Formula  Case  Functional  Remark  E_ads of the molecule (negative = bound) [eV]
amorphous SiO2 with 4.1 OH per nm², carrying the product of O-H* + Ru(dmpd)2 → O-Ru(dmpd)* + Hdmpd  H2 adsorbed, 1.45 nm² cell  optB88-vdW//r2SCAN+rVV10  not checked against measurements; one patch of a glass that a learned potential made; the precursor's own reaction is doubtful; the slab has a lower form  -0.49
a-MoO₃ with 4.1 OH/nm² (Mo native oxide model)  bis(2,4-dimethylpentadienyl)ruthenium adsorbed, in-plane cell area 1.46 nm²  r2SCAN+rVV10  not checked against measurements; a structure isn't fully relaxed; includes a surface proton's move; its electronic state is in doubt; one patch of a glass that a learned potential made  -1.65